First-principles data

gaseous BF (name: boron monofluoride) was studied in binary-encounter-Bethe (BEB) theory on G0W0 levels//ωB97X-D3(BJ) (remark: not checked against measurements), where its electron-impact total ionization cross section (TICS) at 12 eV equals 0.0985 Å², its electron-impact total ionization cross section (TICS) at 15 eV equals 0.425 Å², its electron-impact total ionization cross section (TICS) at 20 eV equals 0.900 Å², its electron-impact total ionization cross section (TICS) at 30 eV equals 1.79 Å², its electron-impact total ionization cross section (TICS) at 50 eV equals 2.60 Å² and its electron-impact total ionization cross section (TICS) at 70 eV equals 2.86 Å².

Within binary-encounter-Bethe (BEB) theory on G0W0 levels//ωB97X-D3(BJ), gaseous GeMe3(NCO) (name: (isocyanato)trimethylgermane) (remark: not checked against measurements) is found to have an electron-impact total ionization cross section (TICS) at 12 eV of 0.366 Å², an electron-impact total ionization cross section (TICS) at 15 eV of 1.68 Å², an electron-impact total ionization cross section (TICS) at 20 eV of 5.62 Å², an electron-impact total ionization cross section (TICS) at 30 eV of 11.4 Å², an electron-impact total ionization cross section (TICS) at 50 eV of 16.2 Å² and an electron-impact total ionization cross section (TICS) at 70 eV of 17.3 Å².

Within binary-encounter-Bethe (BEB) theory on G0W0 levels//ωB97X-D3(BJ), gaseous SiOF(OH) (name: fluoro(hydroxo)oxosilicon) (remark: not checked against measurements) is found to have an electron-impact total ionization cross section (TICS) at 12 eV of 0.0139 Å², an electron-impact total ionization cross section (TICS) at 15 eV of 0.462 Å², an electron-impact total ionization cross section (TICS) at 20 eV of 1.66 Å², an electron-impact total ionization cross section (TICS) at 30 eV of 3.84 Å², an electron-impact total ionization cross section (TICS) at 50 eV of 6.06 Å² and an electron-impact total ionization cross section (TICS) at 70 eV of 6.86 Å².

gaseous SbO2Cl (name: chlorodioxoantimony) was studied in binary-encounter-Bethe (BEB) theory on G0W0 levels//ωB97X-D3(BJ) (remark: not checked against measurements), where its electron-impact total ionization cross section (TICS) at 12 eV equals 0.0389 Å², its electron-impact total ionization cross section (TICS) at 15 eV equals 1.02 Å², its electron-impact total ionization cross section (TICS) at 20 eV equals 3.31 Å², its electron-impact total ionization cross section (TICS) at 30 eV equals 6.50 Å², its electron-impact total ionization cross section (TICS) at 50 eV equals 9.32 Å² and its electron-impact total ionization cross section (TICS) at 70 eV equals 10.0 Å².

Within binary-encounter-Bethe (BEB) theory on G0W0 levels//ωB97X-D3(BJ), gaseous CH2CHO (name: vinoxy radical) (remark: not checked against measurements) is found to have an electron-impact total ionization cross section (TICS) at 12 eV of 0.183 Å², an electron-impact total ionization cross section (TICS) at 15 eV of 0.614 Å², an electron-impact total ionization cross section (TICS) at 20 eV of 1.80 Å², an electron-impact total ionization cross section (TICS) at 30 eV of 3.84 Å², an electron-impact total ionization cross section (TICS) at 50 eV of 5.74 Å² and an electron-impact total ionization cross section (TICS) at 70 eV of 6.29 Å².

gaseous GeH2(OMe)2 (name: dimethoxygermane) was studied in binary-encounter-Bethe (BEB) theory on G0W0 levels//ωB97X-D3(BJ) (remark: not checked against measurements), where its electron-impact total ionization cross section (TICS) at 12 eV equals 0.266 Å², its electron-impact total ionization cross section (TICS) at 15 eV equals 1.41 Å², its electron-impact total ionization cross section (TICS) at 20 eV equals 4.30 Å², its electron-impact total ionization cross section (TICS) at 30 eV equals 8.72 Å², its electron-impact total ionization cross section (TICS) at 50 eV equals 12.5 Å² and its electron-impact total ionization cross section (TICS) at 70 eV equals 13.4 Å².

Within binary-encounter-Bethe (BEB) theory on G0W0 levels//ωB97X-D3(BJ), gaseous ZnCl2(PH3) (name: dichloro(phosphine)zinc) (remark: not checked against measurements) is found to have an electron-impact total ionization cross section (TICS) at 12 eV of 0.454 Å², an electron-impact total ionization cross section (TICS) at 15 eV of 2.37 Å², an electron-impact total ionization cross section (TICS) at 20 eV of 5.70 Å², an electron-impact total ionization cross section (TICS) at 30 eV of 10.3 Å², an electron-impact total ionization cross section (TICS) at 50 eV of 13.9 Å² and an electron-impact total ionization cross section (TICS) at 70 eV of 14.6 Å².

Within binary-encounter-Bethe (BEB) theory on G0W0 levels//ωB97X-D3(BJ), gaseous IrO3 (name: iridium trioxide) (remark: not checked against measurements) is found to have an electron-impact total ionization cross section (TICS) at 12 eV of 0.0581 Å², an electron-impact total ionization cross section (TICS) at 15 eV of 0.674 Å², an electron-impact total ionization cross section (TICS) at 20 eV of 2.44 Å², an electron-impact total ionization cross section (TICS) at 30 eV of 5.29 Å², an electron-impact total ionization cross section (TICS) at 50 eV of 8.05 Å² and an electron-impact total ionization cross section (TICS) at 70 eV of 8.98 Å².

gaseous RuHF2 (name: difluorohydridoruthenium) was studied in binary-encounter-Bethe (BEB) theory on G0W0 levels//ωB97X-D3(BJ) (remark: not checked against measurements), where its electron-impact total ionization cross section (TICS) at 12 eV equals 0.106 Å², its electron-impact total ionization cross section (TICS) at 15 eV equals 0.668 Å², its electron-impact total ionization cross section (TICS) at 20 eV equals 2.33 Å², its electron-impact total ionization cross section (TICS) at 30 eV equals 4.79 Å², its electron-impact total ionization cross section (TICS) at 50 eV equals 7.04 Å² and its electron-impact total ionization cross section (TICS) at 70 eV equals 7.86 Å².

Within binary-encounter-Bethe (BEB) theory on G0W0 levels//ωB97X-D3(BJ), gaseous PtCl3 (name: platinum trichloride) (remark: not checked against measurements) is found to have an electron-impact total ionization cross section (TICS) at 12 eV of 0.376 Å², an electron-impact total ionization cross section (TICS) at 15 eV of 2.40 Å², an electron-impact total ionization cross section (TICS) at 20 eV of 6.36 Å², an electron-impact total ionization cross section (TICS) at 30 eV of 11.5 Å², an electron-impact total ionization cross section (TICS) at 50 eV of 15.5 Å² and an electron-impact total ionization cross section (TICS) at 70 eV of 16.2 Å².

gaseous ZnCl2 (name: zinc dichloride) was studied in binary-encounter-Bethe (BEB) theory on G0W0 levels//ωB97X-D3(BJ) (remark: not checked against measurements), where its electron-impact total ionization cross section (TICS) at 12 eV equals 0.0195 Å², its electron-impact total ionization cross section (TICS) at 15 eV equals 1.23 Å², its electron-impact total ionization cross section (TICS) at 20 eV equals 3.39 Å², its electron-impact total ionization cross section (TICS) at 30 eV equals 6.37 Å², its electron-impact total ionization cross section (TICS) at 50 eV equals 8.83 Å² and its electron-impact total ionization cross section (TICS) at 70 eV equals 9.37 Å².

Within binary-encounter-Bethe (BEB) theory on G0W0 levels//ωB97X-D3(BJ), gaseous SF2 (name: sulfur difluoride) (remark: not checked against measurements) is found to have an electron-impact total ionization cross section (TICS) at 12 eV of 0.189 Å², an electron-impact total ionization cross section (TICS) at 15 eV of 0.502 Å², an electron-impact total ionization cross section (TICS) at 20 eV of 1.28 Å², an electron-impact total ionization cross section (TICS) at 30 eV of 2.95 Å², an electron-impact total ionization cross section (TICS) at 50 eV of 4.64 Å² and an electron-impact total ionization cross section (TICS) at 70 eV of 5.27 Å².

Within binary-encounter-Bethe (BEB) theory on G0W0 levels//ωB97X-D3(BJ), gaseous TaCl4(NHMe) (name: tetrachloro(methylamido)tantalum) (remark: not checked against measurements) is found to have an electron-impact total ionization cross section (TICS) at 12 eV of 0.419 Å², an electron-impact total ionization cross section (TICS) at 15 eV of 3.29 Å², an electron-impact total ionization cross section (TICS) at 20 eV of 9.07 Å², an electron-impact total ionization cross section (TICS) at 30 eV of 16.7 Å², an electron-impact total ionization cross section (TICS) at 50 eV of 22.6 Å² and an electron-impact total ionization cross section (TICS) at 70 eV of 23.6 Å².

gaseous SiO (name: silicon monoxide) was studied in binary-encounter-Bethe (BEB) theory on G0W0 levels//ωB97X-D3(BJ) (remark: not checked against measurements), where its electron-impact total ionization cross section (TICS) at 12 eV equals 0.0339 Å², its electron-impact total ionization cross section (TICS) at 15 eV equals 0.670 Å², its electron-impact total ionization cross section (TICS) at 20 eV equals 1.83 Å², its electron-impact total ionization cross section (TICS) at 30 eV equals 3.30 Å², its electron-impact total ionization cross section (TICS) at 50 eV equals 4.48 Å² and its electron-impact total ionization cross section (TICS) at 70 eV equals 4.74 Å².

Within binary-encounter-Bethe (BEB) theory on G0W0 levels//ωB97X-D3(BJ), gaseous SiCl3Br (name: bromotrichlorosilane) (remark: not checked against measurements) is found to have an electron-impact total ionization cross section (TICS) at 12 eV of 0.124 Å², an electron-impact total ionization cross section (TICS) at 15 eV of 2.02 Å², an electron-impact total ionization cross section (TICS) at 20 eV of 6.22 Å², an electron-impact total ionization cross section (TICS) at 30 eV of 11.7 Å², an electron-impact total ionization cross section (TICS) at 50 eV of 15.9 Å² and an electron-impact total ionization cross section (TICS) at 70 eV of 16.5 Å².

gaseous HfCl4(NHMe2) (name: tetrachloro(dimethylamine)hafnium) was studied in binary-encounter-Bethe (BEB) theory on G0W0 levels//ωB97X-D3(BJ) (remark: not checked against measurements), where its electron-impact total ionization cross section (TICS) at 12 eV equals 0.308 Å², its electron-impact total ionization cross section (TICS) at 15 eV equals 3.56 Å², its electron-impact total ionization cross section (TICS) at 20 eV equals 9.86 Å², its electron-impact total ionization cross section (TICS) at 30 eV equals 18.4 Å², its electron-impact total ionization cross section (TICS) at 50 eV equals 25.0 Å² and its electron-impact total ionization cross section (TICS) at 70 eV equals 26.2 Å².